## SrMn11SeS11 (space group Cm)
HSE06 hybrid DFT results
remark: the magnetic order is undecided
maximum local magnetic moment: 4.46 μ_B
saturation magnetic polarisation Js: 0.13 T
min(E_non-FM) − EFM: -57 meV per magnetic atom

## AcZr2N3 (space group P-3m1)
r2SCAN meta-GGA results
weighted surface energy of the Wulff shape: 1.15 J m⁻²
area fraction of the dominant facet family in the Wulff shape: 41 %
flatness of the equilibrium crystal shape: 1
elongation of the Wulff shape: 1
equilibrium crystal shape (ECS) sphericity Ψ: 0.88
energy of formation of a 5 nm nanocrystal: -1.537 eV/atom

## Cd3Zn7Al4Se15 (space group Cm), neutral Cd vacancy (VCd), at the Cd-rich extreme
r2SCAN meta-GGA results
formation energy: 0.1 eV

## Pd3Pb3Bi4 (space group I4/m)
r2SCAN+rVV10 results
bulk modulus: 72 GPa

## Bi12HfO20 (space group I23)
r2SCAN+rVV10 results
V/N: 16 Å³/atom

## Y7Th2C3N3F6 (space group Cm)
r2SCAN, for its lowest face results
surface energy: 0.33 J m⁻²
WF: 2.83 eV

## PdSiSe3 (space group P4/m)
rev-vdW-DF2 results
V/N: 24 Å³/atom

## Co6O7(OH)5 (space group P2_1/m)
r2SCAN meta-GGA results
modulus of rigidity: 108 GPa
elastic modulus: 267 GPa

## Hf2ZrN2 (space group R-3m)
r2SCAN meta-GGA results
modulus of rigidity: 143 GPa
elastic modulus: 352 GPa

## MgInAsTe (space group P-3m1)
r2SCAN+rVV10 results
modulus of rigidity: 14 GPa
elastic modulus: 38 GPa

## Ga2SiO5 (space group Pnnm)
r2SCAN meta-GGA results
modulus of rigidity: 73 GPa
elastic modulus: 188 GPa

## MgBe2S3 (space group Cmc2_1), P at the S position (PS)
the study of a defect (r2SCAN, against HSE06's band edges) results
ΔEf of the defect at midgap under optimal growth conditions for its formation: 0.79 eV

## BaY2O4 (space group Pmmn)
r2SCAN+rVV10 results
net magnetization: 0.0 μ_B/atom

## KV15F48 (space group P-1)
r2SCAN+U results
elastic modulus: 70 GPa

## Tl3PS4 (space group Pnma)
r2SCAN+rVV10 results
volumetric mass density: 6.06 g/cc
formation energy with respect to competing phases: -57 meV atom⁻¹
E_coh: 3.38 eV/atom
lab value: density = 6.04 g/cm³ (K3PS4 type, X-ray density, X-ray diffraction)

## Ba3NTe (space group Imma)
r2SCAN meta-GGA results
bulk modulus: 22 GPa

## Na3Fe3Te2O12 (space group Ia-3d)
r2SCAN+rVV10 results
volumetric mass density: 4.67 g/cc
formation energy with respect to competing phases: -16 meV atom⁻¹
E_coh: 4.49 eV/atom

## K2Si2O5 (space group Ibam)
r2SCAN meta-GGA results
volumetric mass density: 2.40 g/cc
formation energy with respect to competing phases: 39 meV atom⁻¹
E_coh: 5.50 eV/atom
lab value: K2Si2O5 (orthorhombic): density = 2.46 g/cm³

## AlSiCN (space group Pmc2_1)
r2SCAN meta-GGA results
theoretical E_gap: 3.0 eV

## Li2Mg5Ga4Te12 (space group Pc)
r2SCAN meta-GGA results
volumetric mass density: 4.36 g/cc
formation energy with respect to competing phases: 13 meV atom⁻¹
E_coh: 2.98 eV/atom

## ZnHfTiO5 (space group Pmma)
r2SCAN meta-GGA results
volumetric mass density: 6.22 g/cc
formation energy with respect to competing phases: 70 meV atom⁻¹
E_coh: 6.36 eV/atom

## Er2ZnSi3 (space group Fmmm)
r2SCAN meta-GGA results
remark: 4f moments left out
net magnetization: 0.0 μ_B/atom

## InAlTe2 (space group I-42d)
r2SCAN+rVV10 results
volumetric mass density: 5.01 g/cc
formation energy with respect to competing phases: 93 meV atom⁻¹
E_coh: 3.21 eV/atom

## Rb32HfTi7O32 (space group P1), (101) surface
r2SCAN meta-GGA results
specific surface energy: 0.4 J m⁻²

## Cs3Li2CuSeS2 (space group P2_1/m)
rev-vdW-DF2 results
V/N: 28 Å³/atom

## TaFe2Cu3 (space group P6/mmm)
GGA-PBEsol results
bulk modulus: 185 GPa

## In2SnO4 (space group Fd-3m)
r2SCAN meta-GGA results
weighted surface energy of the Wulff shape: 0.45 J m⁻²
area fraction of the dominant facet family in the Wulff shape: 62 %
flatness of the equilibrium crystal shape: 1
elongation of the Wulff shape: 1
equilibrium crystal shape (ECS) sphericity Ψ: 0.94
energy of formation of a 5 nm nanocrystal: -1.513 eV/atom

## Lu2MgHfO6 (1 1 1) surface (space group P2_1/c), against: GaAs
HSE06, as a correction to r2SCAN results
HSE06 depth of the valence band maximum below the vacuum level: 7.97 eV
HSE06 electron affinity: 1.23 eV

## ordered Mg0.5Cd0.5Te (space group P-4m2)
r2SCAN meta-GGA results
volumetric mass density: 4.72 g/cc
formation energy with respect to competing phases: 3 meV atom⁻¹
E_coh: 2.64 eV/atom

## Fe2CoPd3 (space group P4/mmm), double counting: fixed, kelvin: 600
r2SCAN+DMFT at 600 K with a fixed double counting, paramagnetic results
paramagnetic DMFT band gap: 0.0 eV
largest dynamically screened local magnetic moment along a single axis in the paramagnetic phase (DMFT): 2.70 μ_B
largest DMFT instantaneous local moment m_inst along the spin quantisation axis: 2.90 μ_B

## TmMo6S8 (space group R-3)
r2SCAN meta-GGA results
remark: 4f moments left out
net magnetization: 0.0 μ_B/atom

## olivine-type CaYGaO4 (space group Pnma), (121) surface
r2SCAN meta-GGA results
specific surface energy: 1.2 J m⁻²